Simulation summary

| formula | space group | case | theory | remark | surface energy [J/m²] |
|---|---|---|---|---|---|
| NaCs₂SbCl₆ double perovskite | - | (100) surface plane | r²SCAN+rVV10 | - | 0.24 |
| YMoN2 | P-1 | (20-1) surface | r2SCAN meta-GGA | - | 1.13 |
| (011) Pd$_6$Si surface | Cmcm | - | r2SCAN meta-GGA | perhaps lowered by a distortion | 1.57 |
| (111) chalcopyrite-type CuPN$_2$ surface | - | - | r2SCAN meta-GGA | may be polar | 1.71 |
| NaCeMo2O8 | I-4 | (001) surface | r²SCAN+U | may be polar | 0.70 |
| (101) VMo$_4$Si$_3$ surface | I4/mcm | - | r2SCAN meta-GGA | - | 2.55 |
| (201) CsHg$_3$Bi surface | Cmcm | - | r²SCAN+rVV10 | - | 0.44 |
| (102) Y$_4$CoCu$_3$ surface | Pm | - | r2SCAN meta-GGA | - | 1.19 |